First-principles data

crystal  space group  case  method  result
VIr₇N₁₆  P1  -  r²SCAN  formation energy per atom 0.23 eV/atom
Cd₂Ca₂Te₃Se  C2  -  r2SCAN+rVV10  ρ 4.32 g/cc; energy relative to competing phases 220 meV atom⁻¹; cohesion energy 3.27 eV/atom
alpha-Nb₂C  Pnma  (011) surface  r²SCAN  meta-GGA (r2SCAN) adsorption energy for *H -1.29 eV; meta-GGA (r2SCAN) adsorption energy for *Cl -2.78 eV; difference in adsorption energies (H minus Cl) at the r²SCAN level 1.49 eV
TiAu₃Te₄  P4̄3m  -  r2SCAN+rVV10  volume 29.1 Å³/atom
NbSeS  Pnma  -  r2SCAN+D4  calculated band gap Eg 0.00 eV
CdAgSb  F4̄3m  (100) surface, slab: large  RPBE  *OOH adsorption energy ΔE from RPBE 3.641 eV
Mo₄Y₄O₁₁  Pbam  (010) surface  r2SCAN+rVV10  E_vac − EF 2.33 eV
Al₂CuRu  P4/mmm  (111) surface  r²SCAN  γ_surf 1.71 J m-2